{"compound": "a-InGaZnO₄ at a low density of 5.53 g/cm³", "system": "Zn atom (bonded to 4 O; 3.75 Å from the defect) at an O vacancy holding one H (charge -1; as H on metal; the missing O was bonded to 2 In and 1 Ga; nearest metals In at 1.9 Å, Ga at 1.9 Å, In at 2.1 Å, Zn at 3.9 Å and Zn at 3.9 Å)", "method": "r²SCAN", "remark": "not checked against measurements; a learned potential made the glass; metals trap two of the electrons, and in HSE06 such forms are almost never as stable as charge +1; without the cell's charged background, about 0.2 eV higher per unit of positive charge; with the core hole its sign may differ", "initial-state Zn 1s core-level shift (CLS) from the mean Zn binding energy in the defect-free film [eV]": 0.11, "ΔE_B(Zn 1s, initial state) with respect to the same site in the defect-free cell [eV]": -0.03}